Calculated properties

I4/mmm Cs2HgO2(110) on P63mc ZnO(11-20)
functional: r2SCAN+rVV10
work of separation: 0.815 J/m²
shortest distance across: 1.92 Å
interface dipole: -2.33 eV

Cu(111) on Ta2O5(110) (B-type pentoxide structure)
functional: r2SCAN+rVV10
remark: this method failed a lab check: a work of adhesion's change between two substrates
work of separation: 1.04 J/m²
work of adhesion (at most twice the metal's surface energy): 1.04 J/m²
contact angle: 116 degrees